Relaxed structures from a DFT study of F at the Σ5 (210)[001] symmetric tilt grain boundary in bcc W

They can include metastable forms and reference structures, such as a clean host or a free molecule. Learned potentials proposed many of the starting structures, and made any amorphous part.

A slab (1 F and 146 W atoms), relaxed in r2SCAN with the first 21 atoms held:
147
Lattice="12.676 0 0 0 7.0861 0 0 0 38.6" pbc="T T F"
W 5.509 6.376 17.733
W 2.324 6.441 17.822
W 8.72 6.402 17.778
W 11.882 6.481 17.849
W 0.792 4.147 18.247
W 3.969 4.187 18.225
W 7.107 4.219 18.223
W 10.26 4.182 18.231
W 5.672 1.766 18.973
W 8.247 1.747 19.135
W 3.168 1.678 19.284
W 10.762 1.746 19.426
W 0.662 1.762 19.589
W 5.533 4.149 20.318
W 2.357 4.187 20.337
W 8.745 4.184 20.334
W 11.898 4.22 20.34
W 4.002 6.439 20.74
W 7.122 6.482 20.714
W 0.82 6.38 20.831
W 10.286 6.406 20.784
W 2.315 4.891 6.497
W 11.898 4.891 6.498
W 0.768 2.867 7.104
W 3.87 2.885 7.123
W 10.344 2.885 7.125
W 7.11 2.755 7.166
W 2.369 0.75 7.741
W 5.526 0.807 7.74
W 8.691 0.806 7.743
W 11.845 0.752 7.746
W 0.769 5.677 8.385
W 3.94 5.686 8.372
W 10.276 5.685 8.376
W 7.108 5.756 8.456
W 5.527 3.579 9.097
W 8.689 3.579 9.101
W 2.353 3.547 9.158
W 11.86 3.549 9.161
W 0.768 1.402 9.836
W 3.947 1.424 9.825
W 7.109 1.434 9.846
W 10.268 1.425 9.831
W 5.531 6.386 10.514
W 8.686 6.386 10.517
W 2.364 6.382 10.55
W 11.849 6.382 10.555
W 3.946 4.269 11.245
W 0.768 4.274 11.271
W 7.109 4.264 11.25
W 10.269 4.269 11.254
W 5.521 2.141 11.943
W 8.697 2.142 11.949
W 2.347 2.138 11.965
W 11.865 2.14 11.97
W 7.112 0.012 12.647
W 0.766 0.02 12.688
W 3.929 0.015 12.655
W 10.286 0.017 12.669
W 2.349 4.985 13.394
W 5.522 4.989 13.37
W 8.697 4.99 13.38
W 11.864 4.986 13.402
W 3.935 2.859 14.046
W 7.109 2.86 14.031
W 0.768 2.859 14.087
W 10.279 2.861 14.067
W 2.342 0.715 14.797
W 5.521 0.713 14.758
W 8.703 0.715 14.775
W 11.864 0.72 14.815
W 3.937 5.699 15.516
W 7.11 5.696 15.503
W 10.28 5.709 15.537
W 0.767 5.718 15.569
W 5.536 3.55 16.149
W 2.37 3.56 16.175
W 8.675 3.562 16.161
W 11.854 3.562 16.184
W 3.955 1.412 16.801
W 7.11 1.4 16.758
W 10.23 1.431 16.883
W 0.779 1.456 16.979
W 5.547 1.458 21.583
W 8.775 1.432 21.678
W 2.373 1.415 21.764
W 11.896 1.403 21.804
W 0.793 3.55 22.413
W 3.957 3.565 22.391
W 7.148 3.561 22.375
W 10.329 3.564 22.404
W 2.391 5.702 23.046
W 5.561 5.72 22.994
W 8.723 5.711 23.025
W 11.895 5.698 23.059
W 7.14 0.723 23.748
W 0.807 0.717 23.808
W 3.986 0.718 23.764
W 10.302 0.716 23.786
W 2.392 2.861 24.519
W 5.56 2.862 24.476
W 8.725 2.861 24.494
W 11.895 2.863 24.535
W 0.806 4.99 25.186
W 3.979 4.989 25.174
W 7.14 4.985 25.155
W 10.307 4.992 25.184
W 2.397 0.018 25.908
W 5.563 0.022 25.877
W 8.716 0.022 25.891
W 11.893 0.017 25.918
W 0.806 2.148 26.627
W 3.979 2.139 26.603
W 7.141 2.147 26.597
W 10.305 2.139 26.61
W 2.388 4.273 27.314
W 5.557 4.275 27.296
W 8.725 4.276 27.303
W 11.899 4.273 27.32
W 0.806 6.386 28.031
W 3.968 6.388 28.027
W 7.14 6.386 27.988
W 10.317 6.388 28.035
W 2.385 1.429 28.741
W 5.558 1.413 28.736
W 8.725 1.414 28.741
W 11.902 1.429 28.747
W 3.978 3.555 29.41
W 7.141 3.559 29.406
W 10.306 3.554 29.415
W 0.805 3.594 29.452
W 2.383 5.71 30.181
W 5.561 5.684 30.18
W 8.723 5.684 30.183
W 11.902 5.709 30.185
W 7.143 0.744 30.809
W 0.804 0.819 30.813
W 3.95 0.781 30.837
W 10.333 0.782 30.843
W 2.443 2.903 31.446
W 11.844 2.903 31.448
W 5.586 2.871 31.477
W 8.697 2.873 31.481
W 4.016 4.917 32.049
W 10.272 4.915 32.052
W 7.138 4.853 32.224
F 7.145 5.472 34.001

A slab (1 F and 145 W atoms), relaxed in r2SCAN with the first 21 atoms held:
146
Lattice="12.676 0 0 0 7.0861 0 0 0 38.6" pbc="T T F"
W 5.509 6.376 17.733
W 2.324 6.441 17.822
W 8.72 6.402 17.778
W 11.882 6.481 17.849
W 0.792 4.147 18.247
W 3.969 4.187 18.225
W 7.107 4.219 18.223
W 10.26 4.182 18.231
W 5.672 1.766 18.973
W 8.247 1.747 19.135
W 3.168 1.678 19.284
W 10.762 1.746 19.426
W 0.662 1.762 19.589
W 5.533 4.149 20.318
W 2.357 4.187 20.337
W 8.745 4.184 20.334
W 11.898 4.22 20.34
W 4.002 6.439 20.74
W 7.122 6.482 20.714
W 0.82 6.38 20.831
W 10.286 6.406 20.784
F 11.715 5.513 4.609
W 11.873 4.908 6.375
W 2.311 4.895 6.503
W 0.762 2.865 7.113
W 3.871 2.89 7.125
W 10.355 2.876 7.144
W 7.11 2.756 7.171
W 2.373 0.762 7.746
W 5.524 0.804 7.74
W 11.85 0.74 7.757
W 8.684 0.801 7.751
W 0.778 5.684 8.381
W 3.938 5.684 8.366
W 10.279 5.682 8.367
W 7.106 5.755 8.458
W 5.527 3.579 9.097
W 8.69 3.58 9.1
W 2.351 3.553 9.159
W 11.862 3.561 9.156
W 0.765 1.408 9.837
W 3.946 1.425 9.825
W 7.111 1.433 9.848
W 10.269 1.424 9.831
W 5.532 6.388 10.515
W 8.688 6.387 10.52
W 2.361 6.383 10.55
W 11.85 6.383 10.553
W 3.945 4.271 11.244
W 7.109 4.264 11.249
W 0.768 4.279 11.271
W 10.269 4.272 11.253
W 5.521 2.143 11.943
W 8.697 2.143 11.949
W 2.347 2.14 11.965
W 11.864 2.143 11.968
W 7.112 0.012 12.647
W 0.765 0.022 12.688
W 3.929 0.017 12.655
W 10.286 0.018 12.668
W 2.348 4.986 13.393
W 5.522 4.99 13.371
W 8.697 4.991 13.379
W 11.864 4.988 13.402
W 3.935 2.86 14.045
W 7.109 2.86 14.031
W 0.768 2.861 14.087
W 10.279 2.861 14.067
W 2.342 0.715 14.797
W 5.521 0.713 14.758
W 8.702 0.716 14.775
W 11.864 0.721 14.816
W 3.937 5.7 15.517
W 7.109 5.696 15.503
W 10.28 5.71 15.537
W 0.766 5.72 15.569
W 5.536 3.55 16.15
W 2.369 3.561 16.174
W 8.675 3.563 16.161
W 11.854 3.563 16.184
W 3.955 1.412 16.801
W 7.11 1.4 16.758
W 10.23 1.432 16.883
W 0.779 1.457 16.978
W 5.549 1.458 21.585
W 8.775 1.435 21.68
W 2.373 1.414 21.764
W 11.895 1.405 21.805
W 0.792 3.554 22.414
W 3.957 3.563 22.389
W 7.149 3.565 22.379
W 10.329 3.566 22.402
W 2.391 5.702 23.047
W 5.561 5.721 22.995
W 8.724 5.713 23.026
W 11.894 5.7 23.06
W 7.14 0.724 23.748
W 0.807 0.717 23.806
W 3.986 0.718 23.767
W 10.301 0.719 23.788
W 2.393 2.863 24.519
W 5.56 2.863 24.476
W 8.725 2.865 24.497
W 11.895 2.864 24.532
W 0.806 4.994 25.194
W 3.979 4.989 25.169
W 7.14 4.99 25.162
W 10.307 4.995 25.184
W 2.399 0.02 25.909
W 5.563 0.024 25.876
W 8.718 0.022 25.895
W 11.892 0.017 25.917
W 0.807 2.146 26.621
W 3.981 2.143 26.599
W 7.139 2.145 26.594
W 10.307 2.147 26.615
W 2.382 4.274 27.319
W 5.56 4.279 27.293
W 8.735 4.274 27.31
W 11.895 4.269 27.314
W 3.964 6.387 28.014
W 7.155 6.387 28.008
W 10.318 6.391 28.047
W 0.797 6.392 28.05
W 2.381 1.43 28.739
W 5.56 1.408 28.728
W 8.736 1.43 28.733
W 11.895 1.44 28.718
W 3.975 3.553 29.406
W 7.144 3.555 29.403
W 0.801 3.585 29.467
W 10.315 3.584 29.463
W 11.896 5.761 30.109
W 2.388 5.692 30.192
W 5.559 5.683 30.179
W 8.729 5.691 30.188
W 0.802 0.813 30.823
W 3.959 0.757 30.823
W 7.159 0.758 30.817
W 10.313 0.812 30.821
W 11.893 2.762 31.398
W 2.458 2.891 31.441
W 8.66 2.891 31.439
W 5.56 2.874 31.46
W 4.013 4.897 32.066
W 7.107 4.897 32.065

A slab (1 F and 146 W atoms), relaxed in r2SCAN with the first 21 atoms held:
147
Lattice="12.676 0 0 0 7.0861 0 0 0 38.6" pbc="T T F"
W 5.509 6.376 17.733
W 2.324 6.441 17.822
W 8.72 6.402 17.778
W 11.882 6.481 17.849
W 0.792 4.147 18.247
W 3.969 4.187 18.225
W 7.107 4.219 18.223
W 10.26 4.182 18.231
W 5.672 1.766 18.973
W 8.247 1.747 19.135
W 3.168 1.678 19.284
W 10.762 1.746 19.426
W 0.662 1.762 19.589
W 5.533 4.149 20.318
W 2.357 4.187 20.337
W 8.745 4.184 20.334
W 11.898 4.22 20.34
W 4.002 6.439 20.74
W 7.122 6.482 20.714
W 0.82 6.38 20.831
W 10.286 6.406 20.784
F 3.704 3.902 5.211
W 2.341 4.838 6.455
W 11.978 4.98 6.517
W 3.905 2.83 7.069
W 0.771 2.866 7.142
W 10.345 2.9 7.125
W 7.122 2.733 7.157
W 2.36 0.745 7.725
W 5.524 0.796 7.736
W 8.694 0.803 7.741
W 11.819 0.753 7.743
W 0.754 5.706 8.425
W 3.916 5.678 8.385
W 10.28 5.695 8.387
W 7.11 5.745 8.453
W 5.513 3.569 9.077
W 8.691 3.578 9.094
W 2.356 3.546 9.153
W 11.862 3.56 9.158
W 0.774 1.411 9.844
W 3.948 1.422 9.818
W 7.106 1.43 9.842
W 10.269 1.432 9.832
W 5.533 6.379 10.513
W 8.686 6.386 10.517
W 2.366 6.383 10.555
W 11.856 6.382 10.556
W 3.946 4.264 11.242
W 7.108 4.262 11.248
W 0.771 4.274 11.278
W 10.269 4.271 11.257
W 5.522 2.139 11.94
W 8.696 2.142 11.947
W 2.35 2.138 11.965
W 11.866 2.141 11.968
W 7.11 0.011 12.645
W 0.764 0.02 12.694
W 3.93 0.013 12.654
W 10.283 0.02 12.67
W 2.35 4.985 13.395
W 5.522 4.987 13.369
W 8.696 4.99 13.379
W 11.863 4.986 13.401
W 3.938 2.858 14.046
W 7.11 2.859 14.031
W 0.769 2.86 14.09
W 10.279 2.861 14.069
W 2.343 0.715 14.797
W 5.522 0.712 14.757
W 8.703 0.715 14.774
W 11.864 0.721 14.816
W 3.938 5.699 15.517
W 7.11 5.695 15.502
W 10.28 5.71 15.539
W 0.767 5.719 15.572
W 5.537 3.549 16.149
W 2.37 3.56 16.175
W 8.675 3.561 16.161
W 11.854 3.563 16.184
W 3.955 1.411 16.802
W 7.11 1.399 16.758
W 10.229 1.431 16.883
W 0.779 1.457 16.98
W 5.547 1.458 21.583
W 8.775 1.432 21.678
W 2.373 1.415 21.764
W 11.896 1.403 21.804
W 0.793 3.551 22.413
W 3.957 3.564 22.391
W 7.148 3.561 22.375
W 10.329 3.563 22.403
W 2.391 5.703 23.046
W 5.56 5.72 22.993
W 8.724 5.711 23.025
W 11.895 5.699 23.059
W 7.14 0.722 23.747
W 0.807 0.717 23.808
W 3.986 0.718 23.765
W 10.302 0.716 23.786
W 2.392 2.862 24.519
W 5.559 2.861 24.475
W 8.725 2.861 24.493
W 11.895 2.865 24.534
W 0.806 4.991 25.188
W 3.978 4.989 25.173
W 7.14 4.983 25.154
W 10.308 4.991 25.184
W 2.397 0.019 25.909
W 5.563 0.021 25.876
W 8.717 0.02 25.89
W 11.894 0.019 25.918
W 0.806 2.148 26.627
W 3.979 2.138 26.605
W 7.14 2.143 26.594
W 10.305 2.138 26.611
W 2.387 4.274 27.313
W 5.557 4.272 27.294
W 8.725 4.273 27.3
W 11.9 4.273 27.32
W 0.805 6.387 28.035
W 3.965 6.386 28.03
W 7.14 6.384 27.98
W 10.319 6.387 28.038
W 2.384 1.433 28.742
W 5.556 1.41 28.737
W 8.726 1.41 28.741
W 11.902 1.434 28.747
W 7.141 3.544 29.397
W 3.974 3.554 29.416
W 10.31 3.553 29.42
W 0.805 3.598 29.459
W 2.375 5.717 30.174
W 5.562 5.684 30.166
W 8.722 5.685 30.168
W 11.91 5.717 30.177
W 7.143 0.744 30.817
W 0.803 0.824 30.815
W 3.944 0.77 30.846
W 10.339 0.77 30.853
W 2.448 2.908 31.449
W 5.578 2.873 31.483
W 8.705 2.874 31.486
W 11.838 2.908 31.451
W 7.139 4.801 32.106
W 4.056 4.942 32.058
W 10.23 4.942 32.061

A slab (1 F and 145 W atoms), relaxed in r2SCAN with the first 21 atoms held:
146
Lattice="12.676 0 0 0 7.0861 0 0 0 38.6" pbc="T T F"
W 5.509 6.376 17.733
W 2.324 6.441 17.822
W 8.72 6.402 17.778
W 11.882 6.481 17.849
W 0.792 4.147 18.247
W 3.969 4.187 18.225
W 7.107 4.219 18.223
W 10.26 4.182 18.231
W 5.672 1.766 18.973
W 8.247 1.747 19.135
W 3.168 1.678 19.284
W 10.762 1.746 19.426
W 0.662 1.762 19.589
W 5.533 4.149 20.318
W 2.357 4.187 20.337
W 8.745 4.184 20.334
W 11.898 4.22 20.34
W 4.002 6.439 20.74
W 7.122 6.482 20.714
W 0.82 6.38 20.831
W 10.286 6.406 20.784
F 8.948 1.839 5.987
W 11.905 4.883 6.512
W 2.283 4.962 6.514
W 0.753 2.871 7.116
W 10.366 2.898 7.072
W 3.813 2.877 7.164
W 2.334 0.735 7.726
W 8.726 0.746 7.784
W 5.446 0.78 7.805
W 11.894 0.768 7.783
W 0.768 5.665 8.426
W 3.945 5.707 8.378
W 10.27 5.706 8.37
W 7.118 5.765 8.472
W 5.544 3.579 9.089
W 8.692 3.598 9.106
W 2.362 3.533 9.154
W 11.879 3.556 9.183
W 3.952 1.414 9.828
W 10.266 1.423 9.814
W 7.122 1.463 9.779
W 0.767 1.406 9.851
W 5.543 6.388 10.525
W 8.679 6.39 10.531
W 2.366 6.377 10.559
W 11.839 6.384 10.573
W 3.955 4.267 11.235
W 7.107 4.259 11.236
W 10.261 4.27 11.238
W 0.763 4.269 11.295
W 5.528 2.138 11.94
W 8.695 2.139 11.941
W 2.35 2.14 11.97
W 11.863 2.141 11.979
W 7.112 0.018 12.636
W 0.766 0.023 12.698
W 3.931 0.012 12.661
W 10.285 0.014 12.671
W 2.352 4.985 13.399
W 5.527 4.987 13.366
W 8.695 4.988 13.376
W 11.866 4.984 13.406
W 3.939 2.861 14.043
W 7.11 2.861 14.032
W 0.768 2.856 14.095
W 10.277 2.864 14.062
W 2.344 0.715 14.8
W 5.523 0.714 14.756
W 8.701 0.716 14.774
W 11.863 0.719 14.818
W 3.939 5.698 15.518
W 7.109 5.698 15.5
W 10.278 5.71 15.54
W 0.768 5.716 15.568
W 5.537 3.552 16.149
W 2.371 3.561 16.177
W 8.675 3.564 16.16
W 11.854 3.561 16.185
W 3.96 1.411 16.799
W 7.111 1.401 16.759
W 10.228 1.433 16.881
W 0.781 1.453 16.983
W 5.547 1.457 21.583
W 8.775 1.431 21.678
W 2.373 1.413 21.764
W 11.896 1.402 21.804
W 0.793 3.55 22.413
W 3.957 3.564 22.39
W 7.148 3.559 22.375
W 10.329 3.563 22.403
W 2.391 5.702 23.046
W 5.56 5.719 22.993
W 8.724 5.71 23.025
W 11.894 5.698 23.058
W 7.14 0.72 23.747
W 0.807 0.716 23.808
W 3.986 0.717 23.765
W 10.302 0.714 23.786
W 2.392 2.861 24.519
W 5.559 2.86 24.475
W 8.725 2.859 24.493
W 11.895 2.864 24.534
W 0.806 4.989 25.187
W 3.978 4.988 25.174
W 7.14 4.982 25.154
W 10.308 4.99 25.184
W 2.397 0.017 25.909
W 5.563 0.019 25.876
W 8.717 0.019 25.89
W 11.893 0.017 25.918
W 0.806 2.146 26.627
W 3.979 2.136 26.605
W 7.14 2.141 26.594
W 10.305 2.136 26.611
W 2.387 4.272 27.313
W 5.557 4.27 27.294
W 8.725 4.271 27.3
W 11.9 4.271 27.319
W 0.806 6.385 28.035
W 3.965 6.384 28.031
W 7.14 6.382 27.98
W 10.319 6.385 28.038
W 2.384 1.431 28.742
W 5.556 1.408 28.736
W 8.726 1.408 28.741
W 11.903 1.432 28.747
W 7.141 3.542 29.397
W 3.974 3.552 29.415
W 10.31 3.551 29.42
W 0.805 3.595 29.459
W 2.375 5.715 30.174
W 5.562 5.682 30.166
W 8.722 5.683 30.168
W 11.91 5.715 30.177
W 7.143 0.742 30.817
W 0.803 0.821 30.815
W 3.945 0.768 30.845
W 10.339 0.768 30.853
W 2.448 2.905 31.449
W 5.578 2.871 31.483
W 8.705 2.872 31.486
W 11.838 2.905 31.451
W 7.14 4.799 32.107
W 4.056 4.939 32.058
W 10.23 4.939 32.061

A slab (1 F and 145 W atoms), relaxed in r2SCAN with the first 21 atoms held:
146
Lattice="12.676 0 0 0 7.0861 0 0 0 38.6" pbc="T T F"
W 5.509 6.376 17.733
W 2.324 6.441 17.822
W 8.72 6.402 17.778
W 11.882 6.481 17.849
W 0.792 4.147 18.247
W 3.969 4.187 18.225
W 7.107 4.219 18.223
W 10.26 4.182 18.231
W 5.672 1.766 18.973
W 8.247 1.747 19.135
W 3.168 1.678 19.284
W 10.762 1.746 19.426
W 0.662 1.762 19.589
W 5.533 4.149 20.318
W 2.357 4.187 20.337
W 8.745 4.184 20.334
W 11.898 4.22 20.34
W 4.002 6.439 20.74
W 7.122 6.482 20.714
W 0.82 6.38 20.831
W 10.286 6.406 20.784
W 2.315 4.889 6.497
W 11.898 4.89 6.498
W 0.768 2.866 7.104
W 3.87 2.884 7.123
W 10.344 2.884 7.125
W 7.111 2.754 7.166
W 2.369 0.749 7.742
W 5.526 0.806 7.74
W 8.691 0.805 7.743
W 11.845 0.751 7.746
W 0.769 5.676 8.385
W 3.94 5.685 8.372
W 10.276 5.684 8.376
W 7.108 5.755 8.456
W 5.527 3.579 9.097
W 8.689 3.578 9.101
W 2.354 3.546 9.158
W 11.86 3.548 9.161
W 0.768 1.401 9.836
W 3.947 1.423 9.825
W 7.109 1.433 9.846
W 10.268 1.423 9.831
W 5.531 6.386 10.514
W 8.686 6.385 10.517
W 2.364 6.381 10.55
W 11.849 6.381 10.556
W 3.946 4.268 11.245
W 0.768 4.273 11.271
W 7.109 4.263 11.25
W 10.269 4.268 11.254
W 5.521 2.14 11.943
W 8.697 2.141 11.949
W 2.347 2.137 11.965
W 11.865 2.139 11.97
W 7.112 0.011 12.647
W 0.766 0.019 12.688
W 3.929 0.014 12.655
W 10.286 0.017 12.669
W 2.349 4.984 13.395
W 5.522 4.989 13.37
W 8.697 4.99 13.38
W 11.864 4.985 13.402
W 3.935 2.859 14.046
W 7.109 2.859 14.031
W 0.768 2.859 14.087
W 10.279 2.86 14.067
W 2.342 0.714 14.797
W 5.521 0.712 14.758
W 8.703 0.715 14.775
W 11.864 0.719 14.816
W 3.937 5.699 15.516
W 7.11 5.696 15.503
W 10.28 5.709 15.537
W 0.767 5.718 15.569
W 5.536 3.55 16.15
W 2.37 3.56 16.175
W 8.675 3.562 16.162
W 11.854 3.562 16.184
W 3.956 1.411 16.801
W 7.11 1.4 16.758
W 10.23 1.431 16.882
W 0.779 1.456 16.979
W 5.547 1.46 21.585
W 8.774 1.435 21.68
W 2.374 1.416 21.763
W 11.896 1.404 21.803
W 0.793 3.55 22.411
W 3.958 3.569 22.395
W 7.148 3.564 22.376
W 10.328 3.567 22.406
W 2.391 5.705 23.047
W 5.56 5.723 22.995
W 8.724 5.714 23.026
W 11.895 5.7 23.06
W 7.14 0.727 23.75
W 0.807 0.719 23.81
W 3.986 0.719 23.761
W 10.302 0.717 23.783
W 2.392 2.864 24.52
W 5.559 2.866 24.477
W 8.725 2.865 24.495
W 11.895 2.866 24.535
W 0.806 4.992 25.181
W 3.978 4.997 25.179
W 7.14 4.989 25.152
W 10.307 4.998 25.189
W 2.396 0.02 25.909
W 5.564 0.026 25.882
W 8.716 0.025 25.896
W 11.895 0.019 25.918
W 3.977 2.137 26.597
W 10.308 2.137 26.604
W 0.807 2.152 26.624
W 7.141 2.155 26.601
W 2.392 4.277 27.315
W 5.561 4.278 27.295
W 8.721 4.279 27.302
W 11.895 4.276 27.322
W 0.806 6.391 28.02
W 3.976 6.392 28.048
W 7.14 6.39 27.986
W 10.309 6.392 28.056
W 2.389 1.428 28.74
W 5.557 1.436 28.735
W 8.725 1.436 28.739
W 11.899 1.428 28.745
W 0.805 3.596 29.449
W 3.974 3.555 29.392
W 7.142 3.586 29.44
W 10.311 3.554 29.397
W 2.393 5.702 30.179
W 5.553 5.682 30.171
W 8.731 5.683 30.174
W 11.893 5.702 30.182
W 7.143 0.692 30.718
W 0.804 0.788 30.803
W 4.002 0.827 30.856
W 10.284 0.826 30.862
W 2.44 2.869 31.433
W 11.847 2.869 31.436
W 5.568 2.902 31.535
W 8.717 2.901 31.537
W 3.98 4.894 32.022
W 10.306 4.893 32.024
F 7.141 3.096 32.927
